Computed values

C1 La1 (I4/mmm, #139) by HSE06 (remark: doubtful: the average over energy may be far from the value at the Fermi level itself, and can even change the other way) => density of states within about 0.4 eV of the Fermi level 0.267 states/eV per atom
VSn (Cmmm) by GAM => density of states within about 0.4 eV of the Fermi level 0.833 states/eV per atom
Fe1 Ir2 Rh2 (Cm, #8) by PBEsol (remark: not the ground state) => density of states within about 0.4 eV of the Fermi level 1.119 states/eV per atom, spin polarisation near the Fermi level 2.87 %, shear modulus (Hill average) 168.7 GPa, Young's modulus (Hill average) 424.2 GPa, highest zone-centre vibration of the computed cell 227.1 cm⁻¹, largest spin moment on one atom 2.543 μB
Ba4 Cu1 O6 Pd1 (C2/m, #12) by LDA+U => density of states within about 0.4 eV of the Fermi level 0.372 states/eV per atom